Calculated properties

Within r2SCAN+rVV10, a single Nb atom adsorbed on clean orthorhombic NiSi(010) (Pnma axes, b shortest) (remark: the adatom is only metastable, as it can enter the surface; the thin slab distorts; the surface is metastable, as it has a lower form) is found to have a shortest distance to an Si atom at the most stable adsorption site of 2.51 Å, an adsorption height at the most stable site, measured from the clean surface's topmost atom of 0.80 Å, a QTAIM (Bader) charge at the minimum-energy site of 0.92 e and an adatom local spin magnetic moment, magnitude, by Hirshfeld analysis at the energetically most favourable site of 0.00 μ_B.
a single Co adatom on Al(111) with Si in a quarter of its top layer was studied in r2SCAN+rVV10 (remark: the adatom is metastable, as it's lower once it enters or rearranges the surface; it's partly embedded in the top layer; the added element's arrangement is assumed), where its shortest distance to an Si atom at the most stable adsorption site equals 2.11 Å, its adsorption height at the most stable site, measured from the clean surface's topmost atom equals 0.64 Å and its adatom local spin magnetic moment, magnitude, by Hirshfeld analysis at the energetically most favourable site equals 0.00 μ_B.
Within r2SCAN+rVV10, a single Au adatom on bare CoSi2(111), ending in a Si-Co-Si trilayer is found to have a shortest distance to an Si atom at the most stable adsorption site of 2.48 Å, an adsorption height at the most stable site, measured from the clean surface's topmost atom of 1.05 Å, a QTAIM (Bader) charge at the minimum-energy site of -0.56 e and an adatom local spin magnetic moment, magnitude, by Hirshfeld analysis at the energetically most favourable site of 0.00 μ_B.